Simulation summary

When Ca4P6O19 in P-1 is calculated with r2SCAN, the distance to the next valence band is 0.01 eV.
When hexagonal Ti$_3$Cr$_2$Si$_3$ in P6$_3$/mcm, #193 is calculated with r2SCAN, the states at the Fermi level per eV per atom of its element (Ti 3d) is 0.78, the states at the Fermi level per eV per atom of its element (Cr 3d) is 0.90 and the states at the Fermi level per eV per atom of its element (Si 3p) is 0.071.
When trigonal NdPmO$_2$S in P3m1, #156 is calculated with r2SCAN, the hole mass (in the ab plane) is 0.98 m_e and the hole mass (along c) is 3.5 m_e.
We ran r²SCAN+U on NiMnV4O12 in C2 and found that its hole mass (at 15° from c) is 17 m_e, its hole mass (along b) is 32 m_e and its hole mass (at 15° from the normal to the bc plane) is 44 m_e.
When Y3SnCN in P-3m1 is calculated with r2SCAN, the nearest neighbours (Y–C) is 2.40 Å, the nearest neighbours (Y–N) is 2.41 Å and the nearest neighbours (Y–Sn) is 3.27 Å.
We ran r2SCAN on orthorhombic Sc$_6$IrAg$_5$ in Cmmm, #65 and found that its wavelength (dip in reflectance) is 490 nm and its reflectance (dip in reflectance) is 31 %.
We ran r²SCAN+rVV10 on monoclinic C$_7$H$_{12}$O$_6$ in P2$_1$, #4 and found that its nearest neighbours (H–O) is 0.98 Å, its nearest neighbours (C–H) is 1.09 Å and its nearest neighbours (C–O) is 1.22 Å.
We ran r2SCAN on hexagonal Pd$_6$SiSb$_2$ in P$\bar{6}$2m, #189 and found that its electrons per atom (filled shells, Sb 5p) is 3.3 and its band centre from the Fermi level (filled shells, Sb 5p) is -4.53 eV.